DFT results

Calculations on Sc2Zr3Pt3 (P63/mcm) with DFT-PBEsol yield a total magnetic moment per atom of 0.0 μB/atom.
With r2SCAN+rVV10, we obtain for NaLiCdTe2 (P3m1) a total magnetic moment per atom of 0.0 μB/atom.
Calculations on SrCaS2 (R-3m) with hybrid DFT (HSE06) yield a total magnetic moment per atom of 0.0 μB/atom.
Calculations on ordered Ge0.5Si0.5 (Pnma) with r2SCAN+rVV10 yield a total magnetic moment per atom of 0.0 μB/atom.
Calculations on Pr2GaAl2Ge (Pmm2) with DFT (r2SCAN) (remark: 4f moments left out) yield a total magnetic moment per atom of 0.0 μB/atom.
With hybrid DFT (HSE06), we obtain for Rb4TlZr7Ti4Nb7O42 (P1) a total magnetic moment per atom of 0.0 μB/atom.
With DFT (r2SCAN), we obtain for BaBi3O4SeBr (P4/nmm) a total magnetic moment per atom of 0.0 μB/atom.
Calculations on TlMnBr3 (Cmcm) with r2SCAN+U+rVV10 yield a total magnetic moment per atom of 0.0 μB/atom.
With DFT (r2SCAN), we obtain for pyrochlore Sc2Ge2O7 a total magnetic moment per atom of 0.0 μB/atom.
With DFT (r2SCAN), we obtain for MgAuAl (P4/nmm) a total magnetic moment per atom of 0.0 μB/atom.
Calculations on La3ZnZrSe7 (P63) with DFT (r2SCAN) yield a total magnetic moment per atom of 0.0 μB/atom.
With r2SCAN+rVV10, we obtain for Tl2MgSnSe4 (I-42m) a total magnetic moment per atom of 0.0 μB/atom.
With DFT (r2SCAN), we obtain for Os2VSi (Fm-3m) (remark: the magnetic order is undecided) a total magnetic moment per atom of 0.0 μB/atom.
With r2SCAN+U, we obtain for RbNiO2 (C2/m) (remark: the magnetic order is undecided) a total magnetic moment per atom of 0.2 μB/atom.
Calculations on Sr5La2Bi2MgAlO9 (Cmmm) with DFT (r2SCAN) yield a total magnetic moment per atom of 0.0 μB/atom.
With r2SCAN+D3, we obtain for LiBaAsSe3 (P-3) a total magnetic moment per atom of 0.0 μB/atom.